Computed values

compound, symmetry, functional, result
brannerite-type MgV2O6, -, DFT (r2SCAN), elastic constant C44 59.6 GPa; elastic constant C55 50.4 GPa; elastic constant C66 55.7 GPa; elastic constant C15 -14.0 GPa; elastic constant C25 -41.2 GPa; elastic constant C35 -49.0 GPa
CsHSO4, P21/c, DFT (r2SCAN), elastic constant C46 -0.7 GPa
beta-MoNi4, -, DFT (r2SCAN), elastic constant C11 349 GPa; elastic constant C12 185 GPa; elastic constant C13 211 GPa; elastic constant C33 330 GPa; elastic constant C44 141 GPa; elastic constant C66 116 GPa
Ca3 O8 Ta2, C2/c, DFT (r2SCAN), elastic constant C11 140 GPa; elastic constant C12 90.0 GPa; elastic constant C13 98.8 GPa; elastic constant C22 191 GPa; elastic constant C23 78.2 GPa; elastic constant C33 134 GPa
C3 Ta2 V2, C2/m, DFT (r2SCAN), elastic constant C11 415 GPa; elastic constant C12 165 GPa; elastic constant C13 186 GPa; elastic constant C22 513 GPa; elastic constant C23 91.5 GPa; elastic constant C33 430 GPa
C10H28Cl2N2O2S2, P-1, r2SCAN+rVV10, elastic constant C45 -1.4 GPa; elastic constant C46 0.4 GPa; elastic constant C56 1.6 GPa
In2 Sn1, I4/mmm, DFT (r2SCAN), elastic constant C11 64.6 GPa; elastic constant C12 25.2 GPa; elastic constant C13 39.9 GPa; elastic constant C33 45.3 GPa; elastic constant C44 3.3 GPa; elastic constant C66 1.5 GPa
As4 S15 Sr9, R3m, r2SCAN+rVV10, elastic constant C11 74.5 GPa; elastic constant C12 27.0 GPa; elastic constant C13 26.8 GPa; elastic constant C33 69.3 GPa; elastic constant C44 23.9 GPa; elastic constant C14 -5.7 GPa
Ag3 Ca2 Ga2, C2/m, DFT (r2SCAN), elastic constant C44 39.6 GPa; elastic constant C55 19.2 GPa; elastic constant C66 28.8 GPa; elastic constant C15 -3.7 GPa; elastic constant C25 -2.8 GPa; elastic constant C35 11.2 GPa
Ba7Sb4O, C2/m, r2SCAN+rVV10, elastic constant C46 -1.6 GPa
Ba2Cu2ThS5, C2/m, DFT (r2SCAN), elastic constant C44 28.6 GPa; elastic constant C55 31.2 GPa; elastic constant C66 38.0 GPa; elastic constant C15 -2.1 GPa; elastic constant C25 0.8 GPa; elastic constant C35 -14.1 GPa
monoclinic SiP2O7, P21/c, DFT (r2SCAN), elastic constant C44 93.8 GPa; elastic constant C55 77.0 GPa; elastic constant C66 60.5 GPa; elastic constant C15 -2.0 GPa; elastic constant C25 -7.7 GPa; elastic constant C35 -3.2 GPa
C13H14AgClN2O4S2, P-1, r2SCAN+rVV10, elastic constant C44 7.9 GPa; elastic constant C55 7.7 GPa; elastic constant C66 3.6 GPa; elastic constant C14 4.4 GPa; elastic constant C15 -1.4 GPa; elastic constant C16 -0.8 GPa
Cu3 Fe1 Hf4, Pmmm, DFT (r2SCAN), elastic constant C44 30.5 GPa; elastic constant C55 55.7 GPa; elastic constant C66 52.1 GPa
Cu1 Ni2 Pt2, Immm, DFT (r2SCAN), elastic constant C44 118 GPa; elastic constant C55 67.8 GPa; elastic constant C66 112 GPa
Ba2B2O5, P21/c, DFT (r2SCAN), elastic constant C46 -4.3 GPa